First-principles data

At the PBEsol+D3(BJ) level, Br4I3Cl (Imm2) (remark: doubtful: it includes the strain energy of another functional's geometry) shows a ΔHf of -0.49 eV atom⁻¹.
According to GGA-PBEsol, KSO4 (P-1) has a K0 of 18 GPa.
At the r²SCAN level, intermetallic MoCo2Pt (100) (I-4m2) (3.7 Å film) (remark: doubtful: the run may have ended in a false, metastable or unconverged electronic or spin state) shows a net spin moment of 0.87 μB/atom.
According to PBEsol+DMFT, intermetallic Rh3Zn (I4/mmm) has a largest long-lived d-shell local moment in the paramagnetic state of 0.093 μB and a largest instantaneous d-electron local moment of 1.243 μB.
At the HSE level, the (010) surface of Ag2Cu3In (Cm) (4.6 Å film) (remark: doubtful: it includes the strain energy of another functional's geometry) shows a surface energy of 0.99 J/m^2.
According to SevenNet-l3i5 (machine-learned potential), Cd4FeOTeSe3 (P1) has an average volume per atom of 26.4 Å3/atom.
According to GGA-PBEsol, Co4Ni3 (Immm) has an average volume per atom of 10.4 Å3/atom.
At the GGA-PBEsol level, intermetallic Mn4Co3 (R-3) (remark: doubtful) shows a DOS within ~0.4 eV of EF of 0.845 states/eV per atom, a near-EF spin polarization of 58.76 % and a highest spin magnetic moment among all atomic sites of 2.727 μB.